First-principles data

HSE06 ΔSCF on r2SCAN+rVV10 geometries gives an N atom (bonded to 2 N) of intact adsorbed benzotriazole on dried non-crystalline SiO₂ with strained, surface-exposed Si and free OH at an areal density of 1.4 nm⁻² (surface coverage 0.69 nm⁻²) (remark: not checked against measurements; one small patch, and a learned potential made the glass; the surface is metastable, as it has a lower form; less sure, as electrons probably drifted into a level that the hole pulls down) a core-level N 1s binding-energy shift (relative to N bonded to 2 N in gaseous benzotriazole) of 1.76 eV.

HSE06 ΔSCF on r2SCAN geometries predicts that Sn substituting for Si (Sn_Si) in β-silicon nitride (P6₃/m) (charge 0, atom: N with 3 Si at 1.75 to 1.76 Å, 3.0 Å from the defect) (remark: such values missed their lab check) has a N 1s BE shift referenced to the same crystallographic site in the pristine host of 0.25 eV and a N 1s BE shift referenced to the mean over N sites in the pristine host of 0.35 eV.